Crystal  Space group  System  Method  Remark  Result
6R-TaS2  R3m  Pd substituting for Ta (site 1 of 2), 1 in 8  rVV10  -  substitutional energy 2.85 eV
SrCeI$_4$  C2/c, No. 15  -  HSE06 hybrid DFT  -  N(E) within ~0.4 eV of E$_F$ 0.099 states/eV per atom; degree of spin polarisation around E$_F$ 17.47 %; maximum local spin moment 1.095 μ_B
B2 CoGa  -  Ca on the Ga site, x_Ca = 12.5%  MS1  -  N(E) within ~0.4 eV of E$_F$ 0.431 states/eV per atom
LaIr3Zn2  P6/mmm  neutral Zn interstitial, 36-atom cell, from the pure elements  DFT (PBEsol)  -  energy of formation -0.31 eV
ZrTi$_3$Ge$_2$  I4mm, No. 107  neutral vacancy on the Zr sublattice, 30-atom supercell  WC  -  N(E) within ~0.4 eV of E$_F$ 1.062 states/eV per atom
CaCu$_2$Al$_2$  P4/nmm, No. 129  -  DFT (PBEsol)  without LO-TO splitting  highest optical phonon frequency at Γ 307 1/cm
epsilon-FeSi-type NiSi  -  Be on the Ni site, 1 in every 16 substituted  r²SCAN+rVV10  -  N(E) within ~0.4 eV of E$_F$ 0.362 states/eV per atom
Ti$_3$TaNb$_2$Ru$_6$(10$\bar{1}$0) surface  P$\bar{3}$m1, No. 164  d$_{slab}$ = 7.6 Å  HISS  -  calculated bandgap energy 0.00 eV
FeCo$_4$Al$_3$(110) surface  P4/mmm, No. 123  d$_{slab}$ = 4.0 Å  r2SCAN meta-GGA  -  N(E) within ~0.2 eV of E$_F$ 0.588 states/eV per atom; degree of spin polarisation around E$_F$ -43.31 %; maximum local spin moment 3.076 μ_B
Ti4Co  I4/m  Fe substituting for Co, 1 in 5  HSE06 hybrid DFT  -  N(E) within ~0.4 eV of E$_F$ 0.844 states/eV per atom
MgCo$_2$BiO$_6$  R3, No. 146  neutral Co antisite on the Mg site, 40-atom supercell  r2SCAN meta-GGA  -  maximum local spin moment 2.713 μ_B
MoPt$_3$Ni$_3$  P6$_3$/m, No. 176  -  r2SCAN meta-GGA  -  lattice constant a 7.057 Å; c 4.316 Å
Mn3ZnF8  C222  neutral F vacancy (site 3 of 3), 36-atom cell, from the pure elements  r2SCAN meta-GGA  not the ground state  energy of formation 5.36 eV
KZnP(11$\bar{2}$0) surface  P6$_3$/mmc, No. 194  d$_{slab}$ = 4.0 Å  HSE06 hybrid DFT  -  calculated direct gap E$_g$,dir 1.907 eV
SrCaMg$_5$Ag  Pm, No. 6  -  r2SCAN meta-GGA  -  mean Ag–neighbor distance (6 nearest neighbors) 2.973 Å; mean Mg–neighbor distance (6 nearest neighbors) 3.139 Å
La$_4$Zn$_2$O(001) surface  I4/mmm, No. 139  d$_{slab}$ = 21.8 Å  GAM  doubtful: it includes the strain energy of another functional's geometry  E$_{surf}$ 0.51 J/m²
La$_3$P$_2$S  P$\bar{3}$m1, No. 164  neutral vacancy on the P sublattice, 54-atom simulation cell, with respect to the elemental phases  rMS-RPBEl  doubtful: it includes the strain energy of another functional's geometry  energy of formation 3.79 eV
HfNi6Zn  P-6m2  -  r2SCAN meta-GGA  -  formation energy -0.22 eV atom⁻¹
Mn6CN2  P-31m  -  DFT-LDA  -  N(E) within ~0.4 eV of E$_F$ 1.009 states/eV per atom; degree of spin polarisation around E$_F$ 16.61 %; maximum local spin moment 1.839 μ_B
HfSnS$_4$  C2/c, No. 15  sheet, 1 monolayer  WC  -  electron affinity χ 5.75 eV
In2TeS4  I4/m  neutral Te vacancy, 28-atom cell  SCAN  -  net spin magnetisation per cell 2 μ_B; maximum local spin moment 0.254 μ_B
Ti$_2$MnCo$_6$As$_6$  R$\bar{3}$, No. 148  -  PBEsol+DMFT  -  max. long-lived d moment (PM state) 3.820 μ_B; largest instantaneous d-shell moment m$_{inst}$ 3.923 μ_B
NiAs-type AlP(10$\bar{1}$0) surface  P6$_3$/mmc, No. 194  d$_{slab}$ = 18.6 Å  MGGAC  -  N(E) within ~0.2 eV of E$_F$ 0.108 states/eV per atom
Ag$_4$Zn$_4$InGa$_3$  P3m1, No. 156  -  DFT (PBEsol)  -  N(E) within ~0.4 eV of E$_F$ 0.333 states/eV per atom; maximum zone-centre vibrational frequency of the computational cell 189.2 1/cm
double perovskite Ba2CdWO6  -  Li_Cd, 1 of 4 replaced  HSE06 hybrid DFT  -  calculated widest gap in the density of states around E$_F$ 4.271 eV; calculated HOMO-LUMO gap 0.000 eV; maximum local spin moment 0.049 μ_B
CoPt$_3$Cu$_2$  Pmm2, No. 25  -  PET-OMat-S (machine-learned potential)  -  modulus of rigidity (Hill average) 60.99 GPa; VRH-averaged elastic modulus E 165.3 GPa; Poisson's ratio (Voigt–Reuss–Hill average) 0.355; polycrystalline longitudinal sound velocity 4.193 km s⁻¹; S-wave velocity of the polycrystalline material 1.987 km s⁻¹; Debye temperature from elastic wave velocities 277.4 K
Sc$_3$CuZn$_3$Si$_2$  P31m, No. 157  Sn on the Si site, 1 in every 6 substituted  MS-PBEl  doubtful: it includes the strain energy of another functional's geometry  substitutional energy 0.51 eV
Be$_2$Cl$_3$I  Cm, No. 8  neutral vacancy on the Be sublattice, 36-atom supercell  rVV10  -  calculated widest gap in the density of states around E$_F$ 3.697 eV; calculated HOMO-LUMO gap 1.077 eV
Y$_2$AgGa$_9$  P4/mmm, No. 123  neutral Ag antisite on the Y site, 24-atom supercell  r2SCAN meta-GGA  -  N(E) within ~0.4 eV of E$_F$ 0.341 states/eV per atom
Ti$_3$TaRu$_4$  P4/mmm, No. 123  -  DFT (PBEsol)  -  elastic stiffness c33 432.5 GPa; elastic stiffness c44 95.61 GPa; Poisson's ratio (Voigt–Reuss–Hill average) 0.302; polycrystalline longitudinal sound velocity 6.092 km s⁻¹; S-wave velocity of the polycrystalline material 3.241 km s⁻¹; Debye temperature from elastic wave velocities 442.6 K
Pd$_2$AgSn  Fm$\bar{3}$m, No. 225  Ni on the Pd site, x_Ni = 6.25%  r2SCAN meta-GGA  -  lattice constant a 6.424 Å; mean dopant-site bond length (CN = 8) 2.713 Å; lattice volume change on a per-atom basis -0.817 %
La3Rh2In3  P31m  neutral In interstitial, 24-atom cell, from the pure elements  r²SCAN+D3(BJ)  -  energy of formation -0.58 eV